DFT (r2SCAN) predicts that platinum contact on GaN, Pt(311)/GaN(10-10), with selenium on the nitrogen site at the interface (2.02×10¹⁴ per cm²) (remark: a lone dopant may differ; an idealized interface; this method failed its lab check on Si and Ge) has a shift of the electron barrier (doped less clean) of -0.56 eV.